{"formula": "ScGa₂AlN₄", "sg": "Pm", "xc": "LDA", "harmonic average of the effective mass of holes over crystal directions [m_0]": 1.354}